Computed values

We ran ωB97M-V/C-PCM//B3LYP-D4 on the aqueous cleavage of the In-O bond of In(OH)2(H2O)-OGa(OH)2(H2O) (a cluster model of an oxide of In, Ga, Zn or Sn, such as IGZO or ITO) by oxalic acid (3 further explicit waters, etchant at 1 mol/L, a path on which the metal first binds the new group) (remark: this method missed its lab check; the metal has fewer neighbors than in many solids, so may react far more easily than its film; the metal may hold too few waters; ωB97M-V's barriers on metals are below measured ones; forms with a further bridge, which can be much lower, were left out) and found that its log10 of the Eyring rate per bond in s⁻¹ (25 °C, 1 mol/L of etchant) is -1.8. When equiatomic iron-cobalt (#221) ([111] tensile deformation with full transverse and shear relaxation) is calculated with PBEsol (remark: past the first instability in PBEsol), the shortest Co-Fe distance (among the unstrained crystal's neighbours, at the highest stress) is 2.39 Å, the longest Co-Fe distance (among the unstrained crystal's neighbours, at the highest stress) is 3.09 Å, the shortest Co-Co distance (among the unstrained crystal's neighbours, at the highest stress) is 2.99 Å, the longest Co-Co distance (among the unstrained crystal's neighbours, at the highest stress) is 2.99 Å, the shortest Fe-Fe distance (among the unstrained crystal's neighbours, at the highest stress) is 2.99 Å and the longest Fe-Fe distance (among the unstrained crystal's neighbours, at the highest stress) is 2.99 Å. We ran HSE06-D3(BJ)//r2SCAN+rVV10 on the reaction O-H* + SiMe(NMe2)3 → O-SiMe(NMe2)2* + HNMe2 (first ligand exchange) on a-SiO2 slab with a surface OH concentration of 4.1 per nm² (A_cell = 1.45 nm²) (remark: one patch of a glass that a learned potential made) and found that its calculated gap of the thin slab with its surface states (before the step) is 7.32 eV, its highest occupied level of the slab (before the step, relative to vacuum) is -9.10 eV, its lowest unoccupied level of the slab (before the step, relative to vacuum) is -1.78 eV, its calculated gap of the thin slab with its surface states (at the transition state) is 4.94 eV, its calculated gap of the thin slab with its surface states (after the step, with any gaseous product gone) is 4.98 eV and its highest occupied level of the slab (after the step, with any gaseous product gone, relative to vacuum) is -6.23 eV. We ran HSE06-D3(BJ)//r2SCAN+rVV10 with a ωB97M-V cluster correction on the etch step (*C)3Si• + SF4(g) → (*C)3SiF + SF3(g) (the dangling bond taking F from SF4) on (0001) face of 4H-SiC with one hydrogen atom bonded to every surface silicon atom (A_cell = 0.98 nm²) (remark: not checked against measurements; on the hexagonally stacked one of this polytype's two terraces) and found that its adsorption energy before reaction (negative if bound) is -0.23 eV and its reaction energy (from the separated reactants to the adsorbed products, before desorption) is -2.93 eV. When the Ta-Y pair (TaHf–YHf) in m-hafnia (charge -1, spin 1/2, about C1 symmetry, nucleus: Hf with 7 O at 2.06 to 2.25 Å, 3.43 Å from the atom with the most spin) is calculated with DD-PBE0 on HSE06 geometries (remark: hardly checked against measurements for such a metal; the isotropic part lacks core polarization), the isotropic ¹⁷⁷Hf hyperfine coupling a is 11.2 MHz and the axial ¹⁷⁷Hf hyperfine coupling b (A∥ = a + 2b) is 0.31 MHz. When the Cl_O defect in amorphous InGaZnO4 (Fermi energy set to the CBM, with respect to ½Cl2 and ½O2) is calculated with HSE06 (relaxed in HSE06) (remark: a learned potential made the glass; not checked against measurements), the standard deviation over sites of the formation energy (charge +1) is 0.67 eV. When the fragmentation of surface-bound Mo(PF3)6 into surface-bound Mo(PF3)5 and PF3 on the (110) face of molybdenum initially covered by 1.7 PF3/nm² (slab cell with a surface area of 1.75 nm²) is calculated with harmonic transition-state theory on optB88-vdW//rev-vdW-DF2 (remark: the same calculation in rev-vdW-DF2 missed its lab check on clean surfaces' barriers; a lower path, on which other bonds change too, may exist; only an estimate, as no saddle converged; may be too fast, as any rise to the separated fragments isn't counted), the log10 of the forward rate constant in s⁻¹ (200 °C) is -0.2, the log10 of the forward rate constant in s⁻¹ (300 °C) is 2.0, the log10 of the forward rate constant in s⁻¹ (400 °C) is 3.6 and the log10 of the reaction probability per collision from the gas (300 °C, if the layer doesn't block it) is -7.9. When an ordered monolayer of the sulfonic acid C12H26O3S (R-SO3H → RSO3* + ½ H2, R = dodecyl) on pristine Ni(111) (coverage 3.21 molecules nm⁻², 1 per surface cell) is calculated with rev-vdW-DF2 (remark: not checked against measurements), the reaction energy per molecule (from the uncoated surface and the gas, negative if favourable) is -1.98 eV, the reaction energy per area (from the uncoated surface and the gas, negative if favourable) is -6.4 eV/nm² and the work function of the uncoated surface is 5.38 eV.